{"formula": "Ca4Hf3ZrTe12", "sg": "P-1", "xc": "r2SCAN", "remark": "doubtful: it includes the strain energy of another functional's geometry", "energy of mixing from CaHfTe3 and CaZrTe3 in the Pnma structure [meV/atom]": -0.161}